{"formula": "W/Si/W sandwich with bcc (110) leads and an Si coverage of 7 atoms/nm²", "case": "listed from the bottom up, close-packed rows parallel", "xc": "LAK + Landauer transport", "remark": "the same calculation in r2SCAN missed its lab check on sharp joins of pure metals; an idealized interface; a lower structure may exist", "RA [fΩ m²]": 1.61, "average reflection probability R [%]": 52.9, "G/A (Landauer) [×10¹⁵ S/m²]": 0.3284}
{"formula": "an O vacancy holding two H in amorphous Ga-Zn oxide (Ga:Zn = 1:5)", "case": "mean over sites", "xc": "HSE06", "remark": "a learned potential made the glass; not checked against measurements", "ΔE per H for filling the vacancy from H2(g), q = 0 (empty) → 0 (filled), EF = E_CBM (negative = favorable) [eV]": -0.02, "ΔE per H for filling the vacancy from H2(g), q = +2 (empty) → 0 (filled), EF = E_CBM (negative = favorable) [eV]": -0.45}
{"formula": "TaSi2", "sg": "P6222, no. 180", "case": "nitrogen interstitial", "xc": "PBEsol", "remark": "not checked against measurements", "defect formation energy relative to the lowest-energy N site at the Ta-rich limit where a native defect becomes spontaneous [eV]": 0.30, "defect formation energy relative to the lowest-energy N site at the Si-rich limit where a native defect becomes spontaneous [eV]": 0.87, "formation energy above that of the most favorable N site, for chemical potentials at the middle of their allowed range [eV]": 0.00}
{"formula": "cubic InP", "sg": "F-43m, no. 216", "case": "indium-site calcium, charge -1, no free-carrier scattering, 1e20 defects/cm³", "xc": "HSE06 (partly with r²SCAN force constants) + T-matrix and Boltzmann transport", "remark": "the same calculation in r2SCAN missed its lab check on dopants that give free carriers", "average phonon-defect scattering rate at 0.5 THz due to the mass difference only [ns⁻¹]": 0.019, "average phonon-defect scattering rate at 1 THz due to the mass difference only [ns⁻¹]": 0.34, "average phonon-defect scattering rate at 1.5 THz due to the mass difference only [ns⁻¹]": 2.3, "average phonon-defect scattering rate at 2 THz due to the mass difference only [ns⁻¹]": 11, "average phonon-defect scattering rate at 3 THz due to the mass difference only [ns⁻¹]": 68}
{"formula": "HfO2 in the tetragonal P42/nmc structure with In replacing 6.25% of the cations, charge-balanced by vacancies on 1.56% of the O sites", "case": "clamped to the polar phase's (111) plane at +2% biaxial strain, in its own lowest orientation, one quasi-random Hf30In2O63 cell", "xc": "PBEsol", "remark": "not checked against measurements; the tetragonal cell is distorted, and is tetragonal only on average", "min(apc, bpc, cpc) [angstrom]": 5.079, "intermediate pseudo-cubic cell parameter [angstrom]": 5.103, "longest pseudocubic lattice parameter [angstrom]": 5.214}
{"formula": "AlMo3", "sg": "Pm-3n, no. 223", "case": "vacancy-mediated Mo self-diffusion jump, 2.47 Å jump with fractional vector 0.5, 0, 0", "xc": "RPBE + a wind-force scattering model", "remark": "the same calculation in r2SCAN missed its lab check; the calculated sign isn't robust; its sign is often wrong in transition metals", "electromigration wind-force coefficient K, Z*_wind × ρ, with j parallel to the jump vector (negative = force in the direction of electron flow) [μΩ cm]": -89}
{"formula": "one Nb atom on free-standing pristine monolayer 1H-MoS2", "xc": "HSE06+rVV10 on r²SCAN+rVV10 geometries", "remark": "the same calculation in r2SCAN+rVV10 missed its lab check", "relative energy of the permeation transition state (reference: isolated atom) [eV]": -1.08}
{"formula": "Ir", "sg": "Fm-3m, no. 225", "case": "nitrogen interstitial, under 1 bar of N2, if no compound forms", "xc": "PBEsol on rescaled r²SCAN geometries", "remark": "the same calculation in r2SCAN missed its lab check on heats of solution", "log₁₀ solubility of N (N/host atomic ratio) at 100 °C": -43.4, "log₁₀ solubility of N (N/host atomic ratio) at 400 °C": -26.1, "log₁₀ solubility of N (N/host atomic ratio) at 800 °C": -18.0}
{"formula": "C at the Σ17 (410)[001] symmetric tilt grain boundary in fcc Cu", "case": "one solute atom per 0.79 nm²", "xc": "PBEsol", "remark": "the same calculation in r2SCAN missed its lab check", "solute binding energy at the most stable site relative to an interstitial site in bulk Cu, negative if bound [eV]": -0.98}
{"formula": "(111) surface of silicon with one H atop every top-layer Si atom", "case": "etch step (*Si)3SiH + Br2(g) → (*Si)2SiHBr + *SiBr (Br2 breaking the Si-Si back bond), 1.15 nm² cell", "xc": "HSE06-D3(BJ)//r²SCAN+rVV10", "remark": "not checked against measurements; a ligand bridges two atoms, which the equation doesn't show; other bonds change too", "energy of reaction, separated reactants to product [eV]": 0.19}
{"formula": "single Mo adatom on W(1 ML, pseudomorphic)/Ta(110)", "xc": "transition-state theory on PBEsol with r²SCAN+rVV10's prefactor", "remark": "not checked against measurements; the added element's arrangement is assumed", "rate constant k_hop(25 °C) per path, easiest direction [s⁻¹]": 0.00012, "rate constant k_hop(100 °C) per path, easiest direction [s⁻¹]": 0.25, "rate constant k_hop(250 °C) per path, easiest direction [s⁻¹]": 1500, "rate constant k_hop(400 °C) per path, easiest direction [s⁻¹]": 180000}
{"formula": "amorphous InGaZnO4 (cooled at 3 K/ps)", "case": "O atom (bonded to 1 In, 2 Ga and 1 Zn; to 1 In, 1 Ga and 1 Zn without the defect; 2.47 Å from the defect) at interstitial H (charge -1; as H on metal; nearest metals In at 1.8 Å, Ga at 2.1 Å, Ga at 2.6 Å, Ga at 2.8 Å and Ga at 2.8 Å)", "xc": "HSE06 on r²SCAN geometries", "remark": "such values missed their lab check; a learned potential made the glass; usually not the lowest form at this charge; includes a lasting rearrangement of the glass", "¹⁷O QCC (C_Q) [MHz]": 1.88}